{"compound": "amorphous SiO2 with 4.1 OH per nm²", "system": "reaction O-H* + Ru(EtCp)2 → O-Ru(EtCp)* + EtCpH (Ru(EtCp)2 = bis(ethylcyclopentadienyl)ruthenium) at a full inhibitor layer of (diethylamino)trimethylsilane (bound by SiMe3(NEt2) + H* → SiC3H9* + C4H11N; 2.8 per nm²), less one molecule per cell,, 1.45 nm² cell, gas at 10 Pa", "method": "transition-state theory on r2SCAN+rVV10", "remark": "not checked against measurements; one patch of a glass that a learned potential made; the slab has a lower form; with estimated vibrations", "log10(k_des/s⁻¹) of the gaseous product at 250 °C": 6.8, "log10 of the reactive sticking coefficient at 250 °C": -22.9}
{"compound": "nitrogen substituting for oxygen in amorphous InGaZnO4", "system": "at an O position whose bonds measured 1.84 and 1.88 Å to Ga and 2.03 Å to Zn before the defect was introduced", "method": "DD-PBE0", "remark": "a learned potential made the glass; not checked against measurements, and a related check on crystals missed; one site in one model", "(+/-) level's depth below the conduction band minimum [eV]": 1.30, "(+/-) level relative to the valence band maximum [eV]": 2.21}
{"compound": "C diffusion along the Σ5 (001) twist grain boundary in fcc Rh", "method": "RPBE", "remark": "the same calculation in r2SCAN missed its lab check", "ΔE_seg (reference: most stable solute site in bulk Rh, negative = segregation favored) [eV]": -0.46}
{"compound": "MoSi2", "space_group": "#139", "system": "substitutional Pt on the Mo site", "method": "r2SCAN meta-GGA", "q_Bader(Pt) [e]": -1.20, "local magnetic moment on Pt [Bohr magnetons]": 0.0, "Ω_rel [Å³]": 1.8, "nearest Pt–Si separation [Å]": 2.65, "nearest Pt–Mo separation [Å]": 3.21}